Hf₂In₇C (R-3m)
functional: DFT (r2SCAN)
magnetic moment per atom: 0.0 μB per atom

BaSi₂ (R3m)
functional: DFT (r2SCAN)
crystal density: 4.08 g cm⁻³
energy of cohesion: 4.16 eV/atom
total density of states (TDOS) at EF: 0.169 per eV per atom
experiment: BaSi2 (orthorhombic BaSi2 type, Pnma): density 3.54 g/cm³

BaCdSi (P6₃/mmc)
functional: DFT-PBEsol
lowest principal resistivity ρ_min at 300 K (phonon scattering only): 61.34 uOhm cm
electrical resistivity anisotropy ratio (max/min): 4.33
phonon-limited electrical resistivity at 77 K from the Ziman formula: 15.87 uOhm cm
temperature coefficient of the phonon-limited resistivity at 300 K: 0.35 % per K
electron momentum relaxation time at 300 K (Drude model): 19.8 fs
plasma frequency (PBEsol): 1.73 eV

RaBaNb₂O₇ (Cmc2₁)
functional: r2SCAN, at 0 K, by one route
Ps: 33.3 μC/cm²

CsSbCl₆ (R-3)
functional: r2SCAN+rVV10
volume per atom: 29 A^3/atom

K₄P₂S₆ (C2/m)
functional: DFT (r2SCAN)
enthalpy of formation: -1.1 eV/atom

RbNaO (P4/nmm)
functional: r2SCAN+rVV10
volume per atom: 17 A^3/atom

Ac₂Cu (I4/mmm)
functional: DFT-PBE
enthalpy of formation: 0.0 eV/atom

NaCuZrSe3 (Cmcm)
functional: a calculation of effective masses (r2SCAN on HSE06's structure, without spin-orbit coupling)
⟨mh*⟩: 0.48 mₑ
DOS effective mass of electrons mde: 1.45 mₑ
electron effective mass in the lightest direction: 0.25 mₑ
maximum directional electron effective mass: 5.23 mₑ
energy separation to the next conduction band at the CBM: 0.14 eV
valence-band DOS effective mass: 1.26 mₑ

ZnAu₂O₄ (I4₁/a), temperature: 300
functional: Boltzmann equation in PET-MAD, on a structure that the potential relaxed and DFT didn't
directionally averaged lattice contribution to the thermal conductivity at 300 K (MLFF + BTE): 4.57 W/m-K
highest principal lattice thermal conductivity at 300 K from the Peierls–Boltzmann equation with a machine-learned force field: 4.85 W/m-K
lattice thermal conductivity along the least conductive direction at 300 K (BTE, machine-learned potential): 4.41 W/m-K
κph anisotropy ratio (max/min, 300 K, MLFF + BTE): 1.10
mean lattice contribution to the thermal conductivity at 300 K with all elements monoisotopic (Boltzmann equation, machine-learnt potential): 4.62 W/m-K
average fractional linewidth Γ/ω at T = 300 K from the phonon BTE with an ML potential: 1.9 %

GeS (Cmcm)
functional: hybrid DFT (HSE06)
theoretical bandgap: 0.6 eV
experiment: GeS (Pnma): band gap 1.77 eV (298 K)

TlSbI₄ (P2₁)
functional: HSE06+D3
magnetic moment per atom: 0.0 μB per atom

BiTeBr (P3m1)
functional: r2SCAN+rVV10, averaged at 300 K
⟨mh*⟩: 0.85 mₑ

matlockite-type BiOCl
functional: optB86b-vdW
magnetic moment per atom: 0.0 μB per atom

Zr₄Ni₃CuPb₄ (P-43m)
functional: DFT (r2SCAN)
magnetic moment per atom: 0.0 μB per atom

Sr₃OI₃Br (P-1)
functional: r2SCAN+rVV10
enthalpy of formation: -2.3 eV/atom